At the r2SCAN+rVV10 level, the reaction O-H* + Ta(NtBu)(NMe2)3 → O-Ta(NtBu)(NMe2)2* + HNMe2 (first ligand exchange) on (101) face of α-cristobalite (SiO2) bearing 4.9 single silanols (≡Si–OH) per square nanometre (1.63 nm² cell) (remark: charges from the smooth valence density) shows an AIM charge of the reacting O atom in the transition structure of -1.51 e, an AIM charge of the reacting H atom in the transition structure of 0.58 e, an AIM charge of the reacting Ta atom in the transition structure of 2.41 e and an AIM charge of the reacting N atom in the transition structure of -1.27 e. At the PBEsol on HSE06 geometries level, Si on Hf's site next to Zr on Hf's site in monoclinic HfO2 (P21/c) (charge +1, spin 1/2, about C1 symmetry, nucleus: Si with 5 O at 1.70 to 1.89 Å, part of the defect, 2.76 Å from the atom with the most spin) (remark: the isotropic part lacks core polarization) shows a Fermi-contact hyperfine coupling a for silicon-29 of 14.3 MHz and a silicon-29 dipolar hyperfine coupling constant (A∥ − A_iso)/2 of -0.48 MHz.